DFT results

Task: estimate the DD-r²SCAN result for chromium substituting for aluminum (Cr_Al) in sapphire (aluminum oxide) (global-minimum configuration found for each charge state) (remark: the supercell may bias an open shell's anisotropy; not checked against measurements).
Answer: lowest principal elastic dipole moment at charge 0 (positive sign: defect expands the lattice) 5.3 eV, intermediate eigenvalue of the elastic dipole tensor in charge state 0 (positive for lattice expansion) 5.9 eV and largest eigenvalue of the defect force-dipole tensor at charge 0 (positive when the defect expands the lattice) 5.9 eV

Q: What does ωB97M-V//ωB97X-D3(BJ) give for the gas-phase dissociative electron attachment e⁻ + Ga(OMe)3 → Ga(OMe)2⁻ + OCH3 (remark: not checked against measurements)?
A: The thermochemical threshold at 0 K is 1.38 eV.

Q: What does ωB97M-V/SMD//B3LYP-D4 with no outer waters give for Fe(C₄H₄O₅)(H₂O)₄⁺ (aq) (octahedral, sextet, ligand bound by 1 alcohol O and 1 carboxyl O, protonated at carboxyl O; ligand, in any protonation state: L-malate)?
A: The q_IAO(Fe) is 1.87 e, the intrinsic atomic orbital charge on the L-malate ligand is -1.27 e, the average IAO charge per water ligand is 0.10 e, the most positive IAO partial charge among the hydrogen atoms is 0.445 e and the integrated spin density on Fe is 4.27.

Task: estimate the r²SCAN+rVV10 result for a free-standing HfO₂ slab (parent phase: tetragonal P42/nmc, orientation: (101), cation layers: 3) (indexing cell: 3.6 × 3.6 × 5.2 Å, surface substitution: O → 2 F, count on each face: 4 per 45 Å² cell) (remark: not checked against measurements; it may have no barrier to the lower form; only metastable).
Answer: mean cation q_Bader (cation layer 1 from the surface, two-face average) 2.72 e and mean cation q_Bader (cation layer 2 from the surface, two-face average) 2.69 e

Q: What does LAK + Boltzmann transport give for one silicon atom per cell adsorbed on CsCl-type RhAl(110) (surface cell area 100 Å²) (remark: the same calculation in r2SCAN missed its lab check on pure metals; a wider cell would probably scatter more)?
A: The drift-momentum loss fraction 1 − p on electron scattering (specular = 0) is 0.253, the surface-scattering contribution to the resistivity–thickness product per surface, thick-film limit, averaged over current directions is 7.40 μΩ cm nm, the thickness-normalised excess resistivity Δρ·d for one surface of a thick film, current in the [001] direction is 7.63 μΩ cm nm, the thickness-normalised excess resistivity Δρ·d for one surface of a thick film, current in the [11̄0] direction is 7.37 μΩ cm nm, the diffuse-scattering cross-section of a single defect is 15.4 Å² and the rise in ρd above the clean-surface value, normalised to one defect per nm² is 4.50 μΩ cm nm.

Q: What does RPBE give for a Ga dangling bond (backed by two As and one O) near the interface of Al2O3 on cation-terminated In0.5Ga0.5As(001) (0.5 Å into the In0.5Ga0.5As from interface 2, the lower cation-terminated (001) face of In0.5Ga0.5As against Al2O3, total charge 0, reaction: Ga-H + HF → Ga-F + H2) (remark: one path at one site in one model; not checked against measurements)?
A: The activation barrier in the forward direction is 0.09 eV, the activation energy of the reverse reaction is 0.71 eV and the ΔE_rxn is -0.61 eV.

Task: estimate the ωB97M-V//ωB97X-D3(BJ) result for gaseous Fe(dmbd)(CO)2⁻ (anion of: dicarbonyl(2,3-dimethylbutadiene)iron).
Answer: GS spin multiplicity 2

Q: What does PBEsol on HSE06 geometries give for interstitial H (charge -1; 5.0 Å into the amorphous Al2O3 from the interface at the N face (000-1) of GaN; nearest its centre are H at 0.0 Å, Al at 1.8 Å and Al at 2.0 Å) in a stack of GaN(0001)–Al₂O₃ interface structure (remark: atoms' shifts narrowly missed their lab check; one small model of the interface; the glass has partly ordered)?
A: The initial-state shift in the 2p binding energy of one aluminum atom caused by the defect centered 2.5 Å away is -0.12 eV, the mean initial-state O 1s core-level shift (CLS) in binding energy due to the defect for 2 atoms at 2.6 Å from its centre is -0.40 eV, the initial-state shift in the 2p binding energy of one aluminum atom caused by the defect centered 2.6 Å away is -0.36 eV, the initial-state shift in the 2p binding energy of one aluminum atom caused by the defect centered 2.7 Å away is -0.45 eV, the initial-state O 1s core-electron binding energy shift (ΔCEBE) induced by the defect on one atom lying 2.8 Å from its centre, the lower in value of 2 classes at that radius is -0.49 eV and the defect-induced O 1s XPS binding energy shift in the initial-state approximation for the one atom of the higher-valued of 2 types located 2.8 Å from the center of the defect is -0.35 eV.

Q: What does r²SCAN give for diffusion of the Ir vacancy along the coincidence interface of IrAl(110) with Ta-terminated WC-type TaN(0001) (matched at 9:16 surface cells, rotated by 5.9°, TaN strained by -0.4% and -4.2%) (remark: this method missed its lab check; an idealized interface)?
A: The migration energy along [001] is 3.72 eV, the migration energy along [11̄0] is 3.72 eV, the minimum migration barrier over directions, relative to the bulk value is -1.05 eV and the migration barrier in the easiest direction minus the bulk's, plus the segregation energy is -0.16 eV.

Q: What does r²SCAN+rVV10 give for the reaction [C4H7O]* + Ru(EtCp)2 → EtCp* + [C4H7O]Ru(EtCp)* (Ru(EtCp)2 = bis(ethylcyclopentadienyl)ruthenium) at a full inhibitor layer of butanal (bound by butanal → C4H7O* + ½ H2; 5.9 per nm²) on pristine Mo(110) (slab cell with a surface area of 1.54 nm²) (remark: not checked against measurements; from a constrained structure, not a true saddle)?
A: The energy of the transition state with respect to the separated reactants is 7.99 eV and the transition-state energy relative to the adsorbed state is 8.61 eV.

Q: What does RPBE-D3(0) on r²SCAN+rVV10 geometries give for an isolated Cl atom on a suspended pristine bilayer of hexagonal SiO₂ (remark: r2SCAN+rVV10 missed the one such barrier measured; partly strain, at r2SCAN+rVV10's lattice constant)?
A: The energy at the permeation saddle point (free-atom limit taken as zero) is 0.73 eV and the energy relative to ½ Cl2 (at the transition state for passing through) is 2.03 eV.

Q: What does PBEsol on r²SCAN geometries give for the extrinsic-type stacking fault on the (111) plane of Pd (palladium) (No. 225) (remark: not checked against measurements)?
A: The planar fault energy is 163 mJ/m².

Q: What does transition-state theory on r²SCAN+rVV10 give for the reaction C5H9O2* + H2 → tBuCOOH + H* at a full inhibitor layer of pivalic acid (bound by tBuCOOH + NH2* → C5H9O2* + NH3; 3.4 per nm²) on a-Si₃N₄ with 4.3 NH₂/nm² and 4.3 NH/nm² (supercell area 1.16 nm², p_gas = 10 Pa) (remark: this method missed its lab check on layers' densities and losses; a higher saddle may lie on the way; its edge-sharing tetrahedra may be unusually reactive; one patch of a glass that a learned potential made; the slab has a lower form)?
A: The decadic logarithm of the reverse reaction rate constant, k in s⁻¹, at 250 °C is -3.3 and the log10 of the reactive sticking coefficient at 250 °C is -21.5.

Q: What does DLPNO-CCSD(T)/CBS//B3LYP-D4 plus ωB97M-V/SMD solvation with no outer waters and a literature proton hydration energy give for the aqueous-phase complexation reaction TaO(OH)₃(H₂O)₂ + C₂F₃O₂⁻ + H⁺ ⇌ Ta(C₂F₃O₂)(OH)₄(H₂O) + H₂O (ligand, in any protonation state: trifluoroacetate) (remark: not checked against measurements, and ωB97M-V/SMD's mean absolute error on binding constants is 8.1 log units)?
A: The log K at 25 °C is 2.4.

Q: What does ωB97M-V//ωB97X-D3(BJ) give for the gas-phase dissociation MoCl2(NMe2)⁺ → MoCl(NMe2)⁺ + Cl (remark: not checked against measurements)?
A: The energy of dissociation at 0 K is 3.51 eV.

Task: estimate the transition-state theory on optB88-vdW//r²SCAN+rVV10 result for the reaction CoCp2 → C10H9Co* + H* (by C-H scission; CoCp2 = bis(cyclopentadienyl)cobalt) at a full inhibitor layer of acetylacetone (enol) (bound by Hacac → C5H7O2* + ½ H2; 2.7 per nm²), less one molecule per cell, on pristine Cu(111) (supercell area 1.48 nm², p_gas = 10 Pa) (remark: not checked against measurements; the inhibitors move aside, over an unknown barrier; with estimated vibrations).
Answer: Arrhenius activation energy referenced to the adsorbed state at 250 °C 1.18 eV, common logarithm of the forward reaction rate coefficient (per second, from the adsorbed state) at 250 °C -0.1, decadic logarithm of the reverse reaction rate constant, k in s⁻¹, at 250 °C 5.5 and log10 of the reactive sticking coefficient at 250 °C -5.7

Q: What does RPBE//r²SCAN+rVV10 give for the reaction OH(surface) + HCl(g) → Cl(surface) + H2O(g) on β-Ga₂O₃(010) prehydroxylated to 5.8 terminal and 5.8 bridging OH per nm² and then modified by exchanging 11.6 OH per nm² for Cl (A = 1.37 nm² per surface cell) (remark: not checked against measurements; a rebuilt layer, which a real surface needn't reach)?
A: The mean differential reaction energy over the range from zero to this coverage is -0.06 eV and the incremental reaction energy, averaged from 8.7 per nm² up to this coverage is 0.30 eV.

Task: estimate the B3LYP-D4/C-PCM result for the first intermediate in Si–Ge bond rupture by aqueous HF₂⁻ attack on a SiH(GeH₃)(SiH₃)–GeH₃ cluster representing SiGe (3 further explicit waters, etchant at 1 mol/L, associative path; at this point: adduct).
Answer: silicon–germanium separation along the bond to the leaving group 2.572 Å, new Si–F bond length 1.859 Å and entering group–reaction centre–leaving group bond angle 176 degrees

Task: estimate the LAK + Boltzmann transport with a constant mean free path result for Rh₆MgAs₄ (No. 187) (r2SCAN-relaxed structure) (remark: the same calculation in r2SCAN missed its lab check).
Answer: ordinary RH (B ∥ a, B → 0, 295 K) 1.15 ×10⁻¹⁰ m³/C, ordinary weak-field Hall coefficient at 295 K with the field along the c axis (negative for electron-like carriers) 8.44 ×10⁻¹⁰ m³/C and low-field ordinary Hall constant at 295 K, averaged over field directions (positive if hole-like) 3.58 ×10⁻¹⁰ m³/C

Q: What does PBEsol give for a freestanding [100]-oriented nanowire, 1.48 nm in diameter, of Pt (platinum) (No. 225) (45 atoms per unit cell, T = 300 K, transport along the wire axis) (remark: not checked against measurements; the k-mesh may miscount a channel)?
A: The Sharvin conductance is 22.4 G₀, the ballistic conductance per unit area is 1.00 ×10¹⁵ S/m², the area-normalized ballistic conductance relative to bulk is 0.460 and the conductivity ratio σ/σ_bulk assuming equal, constant relaxation times is 0.187.

Task: estimate the rev-vdW-DF2 result for scission of surface-bound CHNC(CH₃)NC into surface-bound CH₃C(N)NC and CH on the Al/Co termination of CoAl(110) (remark: this method missed its lab check).
Answer: activation barrier relative to the adsorbed reactant 0.96 eV

Task: estimate the r²SCAN result for Zintl phase sodium thallide (r2SCAN-relaxed structure) (remark: the lattice has imaginary phonons at 295 K in one or more functionals).
Answer: resistivity–mean free path product, constant-λ approximation 29.0 ×10⁻¹⁶ Ω m²

Task: estimate the PBE0-D3(BJ)//ωB97X-D3(BJ) result for the gas-phase dissociative ionization e⁻ + MoCl2(OEt) → MoCl(OEt) + Cl⁺ + 2 e⁻ (remark: not checked against measurements).
Answer: thermochemical threshold at 0 K 17.19 eV

Task: estimate the r²SCAN on r²SCAN+rVV10 geometries result for the reaction Si-O + CH3OH → Si-OCH3 + H-O of one molecule with one Si-O bond in amorphous SiO2 (at one 1.62 Å bond picked for a low product, with the attacked Si bonded to 4 O, and the leaving O to 2 Si at an angle of 143° to the bond) (remark: not checked against measurements; a learned potential made the glass).
Answer: insertion energy of the intact molecule from the gas phase to a site beside the bond in the empty glass -0.12 eV